{"compound": "zinc blende SiGe", "space_group": "F-43m, cubic", "system": "Ir_Si, ordered-alloy cell, N↑ − N↓ equivalent to 1 μB with defect charge 0 and 0 μB with defect charge -1", "method": "DD-r2SCAN", "remark": "the same atoms are lower as another defect; the spin is unsure; such values missed their lab check", "E_rel (q = 0, from the q = -1 geometry) [eV]": 0.18, "Huang–Rhys factor S for relaxation in charge state 0 from the geometry of charge state -1": 14, "energy of the effective phonon mode at charge 0, 1D configuration coordinate for the 0/-1 transition [meV]": 13, "E_rel (q = -1, from the q = 0 geometry) [eV]": 0.16, "Huang–Rhys factor S for relaxation in charge state -1 from the geometry of charge state 0": 13, "energy of the effective phonon mode at charge -1, 1D configuration coordinate for the 0/-1 transition [meV]": 12}
{"compound": "bixbyite In2O3", "space_group": "Ia-3", "system": "C on O's site, net spin 0 μB at charge +6 and 1 μB at charge +5", "method": "DFT (r2SCAN)", "remark": "it has rearranged away from the named sites; one charge is never the lowest (negative U); an unsure charge correction; such values missed their lab check", "E_rel (q = +6, from the q = +5 geometry) [eV]": 0.49, "Huang–Rhys factor S for relaxation in charge state +6 from the geometry of charge state +5": 16, "energy of the effective phonon mode at charge +6, 1D configuration coordinate for the +6/+5 transition [meV]": 20, "energy of the effective phonon mode at charge +5, 1D configuration coordinate for the +6/+5 transition [meV]": 11}
{"compound": "corundum (aluminum(III) oxide)", "system": "Te_O, total magnetic moment 0 μB for q = +2 and 1 μB for q = +1", "method": "hybrid DFT (HSE06)", "remark": "such values missed their lab check", "E_rel (q = +2, from the q = +1 geometry) [eV]": 1.68, "Huang–Rhys factor S for relaxation in charge state +2 from the geometry of charge state +1": 31, "energy of the effective phonon mode at charge +2, 1D configuration coordinate for the +2/+1 transition [meV]": 46, "E_rel (q = +1, from the q = +2 geometry) [eV]": 1.83, "Huang–Rhys factor S for relaxation in charge state +1 from the geometry of charge state +2": 39, "energy of the effective phonon mode at charge +1, 1D configuration coordinate for the +2/+1 transition [meV]": 40}
{"compound": "rutile tin(IV) oxide", "system": "Mg_Sn, total magnetic moment 3 μB for q = +1 and 2 μB for q = 0", "method": "hybrid DFT (HSE06)", "remark": "the same atoms are lower as another defect; the spin is unsure; from an extrapolated curve; such values missed their lab check", "E_rel (q = +1, from the q = 0 geometry) [eV]": 0.93, "Huang–Rhys factor S for relaxation in charge state +1 from the geometry of charge state 0": 25}